DFT results

At the r2SCAN+U level, orthorhombic LiU3O8 in Amm2, orthorhombic (at T = 300 K) shows an a-axis κph within one 100 nm crystallite of 7.5 W m⁻¹ K⁻¹, a lattice thermal conductivity κL of an individual 100 nm crystallite along the b axis of 2.5 W m⁻¹ K⁻¹ and a phonon thermal conductivity in the c direction inside one 100 nm grain of 2.9 W m⁻¹ K⁻¹.